{"formula": "AuBaLaSSe₂", "sg": "#63", "xc": "r2SCAN+SOC", "intrinsic σ/τ along the a axis at 900 K [×10¹⁸ per Ω m s]": 0.00024, "undoped conductivity σ along lattice vector b divided by scattering time τ at 900 K [×10¹⁸ per Ω m s]": 0.00012, "ratio of c-axis electrical conductivity to relaxation time at 900 K without doping [×10¹⁸ per Ω m s]": 9.6e-05}
{"formula": "AuSbF6", "sg": "Fm-3m", "xc": "r2SCAN+SOC", "remark": "The undoped crystal's own electrons and holes change the coefficient by 10 μV/K or more up to 10²⁰ per cm³ at 600 K and up to 10²⁰ at 900 K, and the second set's often at heavier doping and lower temperature too. Those values, of which some even have their sign reversed, hang on the gap, and on giving electrons and holes the same relaxation time. r2SCAN usually makes a gap too narrow. HSE06 gives these bands a gap of 1.70 eV", "ratio of electrical conductivity to relaxation time at 300 K without doping [×10¹⁸ per Ω m s]": 0.0012, "ratio of electrical conductivity to relaxation time at 600 K without doping [×10¹⁸ per Ω m s]": 0.22, "ratio of electrical conductivity to relaxation time at 900 K without doping [×10¹⁸ per Ω m s]": 1.4}
{"formula": "CInZr₂ MAX phase", "xc": "r2SCAN+SOC", "remark": "The undoped crystal's own electrons and holes change the coefficient by 10 μV/K or more up to 10²¹ per cm³ at 300 K, up to 10²¹ at 600 K and up to 10²¹ at 900 K, and the second set's often at heavier doping and lower temperature too. Those values hang on the overlap, and on giving electrons and holes the same relaxation time. r2SCAN can close a real gap. HSE06 gives these bands no gap", "ratio of electrical conductivity to relaxation time at 300 K without doping [×10¹⁸ per Ω m s]": 290, "ratio of electrical conductivity to relaxation time at 600 K without doping [×10¹⁸ per Ω m s]": 300, "ratio of electrical conductivity to relaxation time at 900 K without doping [×10¹⁸ per Ω m s]": 300}
{"formula": "CaN₂Zr", "sg": "#166", "xc": "HSE06+SOC", "intrinsic σ/τ along the a axis at 900 K [×10¹⁸ per Ω m s]": 0.0019, "ratio of c-axis electrical conductivity to relaxation time at 900 K without doping [×10¹⁸ per Ω m s]": 0.0015}